Computed values

| formula | space group | theory | remark | mixing energy relative to GeSi<sub>4</sub> and SnSi<sub>4</sub> in the C2/m structure [meV per atom] |
|---|---|---|---|---|
| monoclinic SnGeSi<sub>8</sub> | Cm | SCAN | doubtful: it includes the strain energy of another functional's geometry | 5.703 |